First-principles data

Compound & Space group & System & Method & Remark & Apparent carrier concentration from the magnitude of the mean Hall coefficient at 295 K [×10²² cm⁻³] \\
\hline
Ni$_{2}$TaTeSe & Pnma & r2SCAN structure, axes b < a < c & PBEsol + Boltzmann transport with a constant mean free path & the same calculation in r2SCAN missed its lab check; without dispersion, so weakly bound layers or chains may lie too far apart; so anisotropic that a polycrystal's value can lie far from the mean; numerically unsure, as it hardly conducts in one direction & 1.73 \\